At the MS-PBEl level, a neutral Se-on-Te antisite defect in ordered ScTe₀.₅Se₀.₅ [P6̄m2, no. 187] (48-atom cell, from the pure elements) (remark: doubtful: it includes the strain energy of another functional's geometry) shows a ΔE_f of -0.82 eV.

According to r²SCAN+D3(BJ), a neutral Zn-on-Rh antisite in TaRhZn2 [P4mm] (32-atom cell, from the pure elements) has a ΔE_f of 1.39 eV.

According to DFT (PBEsol), a neutral missing Rb atom in rubidium scandium indium chloride (Rb₂ScInCl₆) [R3̄, no. 148] (30-atom cell, from the pure elements) has a ΔE_f of 3.83 eV.

According to DFT (r2SCAN), a neutral Cu-on-Ga antisite defect (8-fold site) in MgCu₅Ga₂ intermetallic [P4/mmm, no. 123] (32-atom cell, from the pure elements) has a ΔE_f of 0.53 eV.

At the MACE-MPA-0+D3(BJ) (machine-learned potential) level, a neutral K-on-Rb antisite in RbKAgP [P21/m] (32-atom cell, from the pure elements) shows a ΔE_f of -0.10 eV.

According to DFT (r2SCAN), a neutral Mn-on-Fe antisite defect (site 4 of 4) in MnFe₉Co₂ intermetallic [P4/mmm, no. 123] (24-atom cell, from the pure elements) has a ΔE_f of 0.53 eV.

At the DFT (PBEsol) level, a neutral S vacancy (site 2 of 6) in Cd4HgZnS6 [P3m1] (36-atom cell, from the pure elements) shows a ΔE_f of 3.06 eV.

According to TM, neutral C in an interstitial position in Mg₁₄YSn intermetallic [Amm2, no. 38] (32-atom cell, from the pure elements) (remark: doubtful: it includes the strain energy of another functional's geometry) has a ΔE_f of 0.41 eV.

At the DFT (PBEsol) level, a neutral S-on-Se antisite defect in SnPb₃S₃Se [R3m, no. 160] (32-atom cell, from the pure elements) shows a ΔE_f of -0.04 eV.

At the rev-vdW-DF2 level, neutral H in an interstitial position in gold indium antimonide (Au₃In₂Sb) [C2/m, no. 12] (36-atom cell, from the pure elements) (remark: doubtful: it includes the strain energy of another functional's geometry) shows a ΔE_f of 0.88 eV.

According to PET-MAD-S 1.6 (machine-learned potential), a neutral Zr-on-Y antisite defect in yttrium zirconium nitride (Y₂Zr₂N₃) [P1̄, no. 2] (35-atom cell, from the pure elements) has a ΔE_f of 0.18 eV.

According to DFT (PBEsol), a neutral N interstitial in Hf3Zr4TiN8 [Cm] (48-atom cell, from the pure elements) has a ΔE_f of 2.73 eV.

According to PET-MAD-S 1.6 (machine-learned potential), a neutral missing Ta atom (8-fold site) in TaRu₂RhAl₂ intermetallic [P4mm, no. 99] (48-atom cell, from the pure elements) has a ΔE_f of 4.10 eV.

At the PET-OMat-S (machine-learned potential) level, a neutral N vacancy in Ca2NiAuN [P4/mmm] (30-atom cell, from the pure elements) shows a ΔE_f of 2.52 eV.

At the hybrid DFT (HSE06) level, a neutral Nb-on-Ti antisite (site 3 of 3) in NbTi3O8 [Pmm2] (24-atom cell, from the pure elements) (remark: doubtful: it includes the strain energy of another functional's geometry) shows a ΔE_f of 2.41 eV.

At the DFT (r2SCAN) level, a neutral P interstitial in HfZrAsP [R3m] (28-atom cell, from the pure elements) shows a ΔE_f of 3.38 eV.

According to DFT (PBEsol), neutral O in an interstitial position in francium arsenide (Fr₃As) [P6₃/mmc, no. 194] (24-atom cell, from the pure elements) has a ΔE_f of -1.72 eV.

At the hybrid DFT (HSE06) level, a neutral missing Sr atom in strontium lanthanum hafnium oxide (SrLa₂HfO₆) [R3, no. 146] (40-atom cell, from the pure elements) (remark: doubtful: it includes the strain energy of another functional's geometry) shows a ΔE_f of 9.37 eV.

According to DFT (LDA), a neutral missing Ag atom (site 1 of 2) in AgH₂SO₅ [P1̄, no. 2] (36-atom cell, from the pure elements) (remark: doubtful: it includes the strain energy of another functional's geometry) has a ΔE_f of 1.59 eV.

At the SevenNet-l3i5 (machine-learned potential) level, a neutral missing Ag atom (next to 8 Ag, 2 Mg and 4 Y) in MgY₂Ag₅ intermetallic [I4/mmm, no. 139] (32-atom cell, from the pure elements) shows a ΔE_f of 0.86 eV.

At the rev-vdW-DF2 level, a neutral missing Se atom (6-fold site) in Sb₄Se₃ [R3̄m, no. 166] (28-atom cell, Sb-rich) shows a ΔE_f of 1.45 eV.

At the r²SCAN+SOC level, a neutral La vacancy in MgLaCu [P-62m] (27-atom cell, from the pure elements) (remark: doubtful: it includes the strain energy of another functional's geometry) shows a ΔE_f of 2.47 eV.

According to SCAN+rVV10, a neutral Sb-on-As antisite defect (site 1 of 4) in Al₃In₄As₄Sb₃ [Imm2, no. 44] (28-atom cell, from the pure elements) (remark: doubtful: it includes the strain energy of another functional's geometry) has a ΔE_f of 0.45 eV.

At the DFT (r2SCAN) level, a neutral In-on-Ca antisite defect in Ca₂Cu₃InGa₄ intermetallic [P4̄m2, no. 115] (30-atom cell, from the pure elements) shows a ΔE_f of 2.50 eV.

At the DFT (r2SCAN) level, a neutral missing Pb atom in lead cadmium telluride (Pb₂CdTe₃) [Immm, no. 71] (30-atom cell, from the pure elements) shows a ΔE_f of 1.79 eV.

At the hybrid DFT (HSE06) level, a neutral missing Pd atom (8-fold site) in MgY₂Pd₃Al₄ intermetallic [P4̄m2, no. 115] (40-atom cell, from the pure elements) (remark: doubtful: it includes the strain energy of another functional's geometry) shows a ΔE_f of 2.87 eV.

According to TM, a neutral missing Ta atom (site 3 of 3) in Ta₃Mo intermetallic [I4/mmm, no. 139] (32-atom cell, Mo-rich) (remark: doubtful: it includes the strain energy of another functional's geometry) has a ΔE_f of 3.09 eV.

According to MACE-MPA-0 (machine-learned potential), a neutral missing Cu atom in V₂PdCu intermetallic [P4/mmm, no. 123] (32-atom cell, from the pure elements) has a ΔE_f of 1.51 eV.

At the r²SCAN+rVV10 level, a neutral Pd vacancy in CdPd3O4 [Pm-3n] (32-atom cell, from the pure elements) shows a ΔE_f of 1.47 eV.

At the PET-OMat-S (machine-learned potential) level, neutral He in an interstitial position in cadmium aluminum telluride (CdAl₂Te₄) [P4̄2m, no. 111] (28-atom cell, from the pure elements) shows a ΔE_f of 0.40 eV.

At the MS-PBEl level, a neutral missing Ni atom in MnNi₂Al₄ intermetallic [R3̄m, no. 166] (28-atom cell, from the pure elements) (remark: doubtful: it includes the strain energy of another functional's geometry) shows a ΔE_f of 2.23 eV.

According to DFT (r2SCAN), neutral H in an interstitial position in barium gold oxide (BaAu₂O₂) [I4₁/amd, no. 141] (30-atom cell, from the pure elements) has a ΔE_f of 0.76 eV.